At the r2SCAN+rVV10 level, triclinic VHgO₃ (No. 2) shows a shear modulus G of 22 GPa and an elastic modulus of 59 GPa.
According to r2SCAN+rVV10, orthorhombic CdGeAsP (No. 24) has a shear modulus G of 34 GPa and an elastic modulus of 89 GPa.
At the r2SCAN level, MgSb2O6 (P42/mnm) shows a shear modulus G of 107 GPa and an elastic modulus of 270 GPa.
According to r2SCAN, orthorhombic WTaB (No. 63) has a shear modulus G of 194 GPa and an elastic modulus of 481 GPa.